Crystal & Symmetry & System & Theory & Remark & Result \\
\hline
Y3Zr3TaN8 & R-3m, no. 166 & neutral Y interstitial (Y_i), 60 atoms/cell & DFT-r2SCAN & doubtful & mean density of states in a window of roughly ±0.4 eV centred on E_F 0.155 states/eV per atom \\
Sc3GeN2 & P6_3/mmc, no. 194 & O on the N site (O_N), 1 out of 12 & r2SCAN+D3(BJ)-ATM & - & mean density of states in a window of roughly ±0.4 eV centred on E_F 0.219 states/eV per atom \\
La2Au3GaAl4 & P-4m2, no. 115 & neutral Al vacancy (V_Al) (site 3 of 3), 30 atoms/cell & MS-PBEl & - & mean density of states in a window of roughly ±0.4 eV centred on E_F 0.510 states/eV per atom \\
A15 Nb3Pb & - & - & HSEsol & - & mean density of states in a window of roughly ±0.4 eV centred on E_F 0.949 states/eV per atom \\
L12 TiCo3 & Pm-3m & - & DFT-PBEsol & - & mean density of states in a window of roughly ±0.4 eV centred on E_F 1.366 states/eV per atom; spin polarization near E_F -14.10 %; largest atomic spin magnetic moment 0.269 μ_B \\
CaCuO2 & P4/mmm & Mg substituting for Cu, 25% Mg & DFT-PBEsol & - & mean density of states in a window of roughly ±0.4 eV centred on E_F 0.149 states/eV per atom \\
HfV6P4 & P-6m2, no. 187 & neutral vanadium vacancy (Vac_V) (11-fold site), 33 atoms/cell & MS0 & doubtful: the average over energy may be far from the value at the Fermi level itself, and can even change the other way & mean density of states in a window of roughly ±0.4 eV centred on E_F 0.759 states/eV per atom \\
fluorite-type PtAl2 & Fm-3m & Ti substituting for Pt, 1 in 8 & DFT-PBEsol & - & mean density of states in a window of roughly ±0.4 eV centred on E_F 0.520 states/eV per atom \\
Pd2Au5Zn & Pbam, no. 55 & - & rSCAN & - & mean density of states in a window of roughly ±0.4 eV centred on E_F 0.262 states/eV per atom \\
Cu2Te & C2/m & neutral Cu vacancy (9-fold site), 24-atom cell & HSEsol & - & mean density of states in a window of roughly ±0.4 eV centred on E_F 0.163 states/eV per atom \\
MgYIn & P31m, no. 157 & - & DFT-HSE06 & - & mean density of states in a window of roughly ±0.4 eV centred on E_F 0.212 states/eV per atom \\
IrIn5 & I4/mcm, no. 140 & - & DFT (LDA) & - & mean density of states in a window of roughly ±0.4 eV centred on E_F 0.377 states/eV per atom \\
LaMnSiN & P4/nmm, no. 129 & Fe on the Mn site (Fe_Mn), 1 out of 8 & DFT-r2SCAN & - & mean density of states in a window of roughly ±0.4 eV centred on E_F 0.489 states/eV per atom; spin polarization near E_F -27.19 %; net spin magnetization integrated over the cell 15.79 μ_B; largest atomic spin magnetic moment 2.491 μ_B \\
Ni8Zn3Hg3Ge2 & Amm2, no. 38 & - & WC & - & mean density of states in a window of roughly ±0.4 eV centred on E_F 0.584 states/eV per atom \\
IrPdSi & F-43m, no. 216 & neutral Pd vacancy (V_Pd), 48 atoms/cell & HSE12 & - & mean density of states in a window of roughly ±0.4 eV centred on E_F 0.293 states/eV per atom \\
RhAu2Bi4 & C2/m, no. 12 & neutral Au vacancy (V_Au) (next to 6 Bi and 2 Rh), 28 atoms/cell & DFT-r2SCAN & - & mean density of states in a window of roughly ±0.4 eV centred on E_F 0.469 states/eV per atom \\